First-principles data

## Cu3O (P-31m, trigonal)
BEEF-vdW results
ΔEf: -0.22 eV per atom

## PtPd3Au2 (P4/mmm, tetragonal)
DFT-r2SCAN results
ΔEf: -0.06 eV per atom